First-principles data

Formula	Symmetry	Method	Remark	Formation energy per atom [eV/atom]	experiment
W₂NbC₂Si	Amm2	DFT (r2SCAN)	-	-0.10	-
CaIr₂SiSn	I4mm	LAK	-	-0.70	-
cubic antiperovskite Ca₃GeO	-	hybrid DFT (HSE06)	-	-1.60	-
RbLaSSe	R3m	PET-OMat-S (machine-learned potential)	-	-1.86	-
LaAg₂Si₂ (lanthanum silver silicide)	I4/mmm	hybrid DFT (HSE06)	-	-0.50	-
Rb₄HFBr₂	P2/m	DFT (LDA)	-	-1.74	-
Ta-W-Ru compound TaW₂Ru	F-43m	DFT (LDA)	-	-0.04	-
PbZn₃TeSSe₂	Cm	r²SCAN+D3(BJ)	doubtful: it includes the strain energy of another functional's geometry	-0.63	-
Y-In-Ag-Zn compound Y₆InAgZn₄	I4/mmm	DFT (r2SCAN)	-	-0.44	-
Mg2HgSTe2	Imm2	DFT (r2SCAN)	-	-0.84	-
SrCa₂Zn₂P₄ (strontium calcium zinc phosphide)	C2/m	PBEsol+D3(BJ)	doubtful: it includes the strain energy of another functional's geometry	-0.88	-
Ag₂HgGeS₄	I-4	optB88-vdW	-	-0.30	-
Mg₃Y₃ZnSi₂ (magnesium yttrium zinc silicide)	P-62m	DFT-PBEsol	-	-0.55	-
CsRbAu₂Te₂Se₄	C2	DFT (LDA)	doubtful: it includes the strain energy of another functional's geometry	-0.38	-
RbK₂H₂F	I4/mmm	LAK	-	-1.21	-
MgGa2SiN4	Pmm2	PBEsol+D3	doubtful: it includes the strain energy of another functional's geometry	-1.09	-
Nb₂CuSi₂ (niobium copper silicide)	Immm	DFT-PBEsol	-	-0.58	-
Ba4Li3AgAs4	Imm2	MS1	doubtful: it includes the strain energy of another functional's geometry	-1.03	-
GeMoO4	I41md	DFT (r2SCAN)	-	-1.88	-
RbCdYBrCl₅	P1	LAK	doubtful: it includes the strain energy of another functional's geometry	-2.19	-
Pd-Cu-Al compound Pd₂CuAl₃	P-3m1	rSCAN	-	-0.68	-
ZrTiSe₅S	Pm	rVV10	-	-0.94	-
Rb2SnCl6	P-3m1	DFT (LDA)	doubtful: it includes the strain energy of another functional's geometry	-1.65	Rb2SnCl6 (Fm-3m): formation enthalpy -1529 kJ/mol (single crystal, 298 K)
ScPt2In	Fm-3m	SCAN	doubtful: it includes the strain energy of another functional's geometry	-1.09	-